crystal  system  functional  remark  quadrupole coupling C_Q of ⁷¹Ga [MHz]
low-density a-InGaZnO₄ (ρ = 5.53 g/cm³)  Ga atom (bonded to 4 O; 3.12 Å from the defect) at interstitial H (charge +1; as a hydroxyl; nearest metals Ga at 2.4 Å, Ga at 2.6 Å, Zn at 2.6 Å, Zn at 2.9 Å and Ga at 3.0 Å)  HSE06 on r2SCAN geometries  such values missed their lab check; a learned potential made the glass  15.2